First-principles data

Formula  Theory  Remark  Result
+0%-strained GaN heterostructure with four AlN and then three GaN monolayers, a top layer of TiC and indium in plane 2 of the channel  Ours   (PBE)  planes in order from the GaN  n_s 0.000 10¹²/cm²; mean barrier height ⟨Φ_B⟩ 2.34 eV; smallest buckling of any nitride plane 0.59 Å
HfN on nitride planes Al·Al·Al·Al·Al·Al·Al·Al·Al·Al·Ga on GaN at −2% strain, Al in channel plane 6  Ours   (PBE)  planes in order from the GaN  n_s 27.5 10¹²/cm²; mean barrier height ⟨Φ_B⟩ 1.29 eV; smallest buckling of any nitride plane 0.60 Å; depth of the 2DEG in the channel 13.0 Å; intersubband energy separation ΔE 0.200 eV
TiN/AlN/GaN structure at −2.4% strain with an 8-monolayer-thick barrier and In in channel monolayer 3  PBEsol  planes in order from the GaN  n_s 15.4 10¹²/cm²; smallest buckling of any nitride plane 0.60 Å; depth of the 2DEG in the channel 5.78 Å; intersubband energy separation ΔE 1.17 eV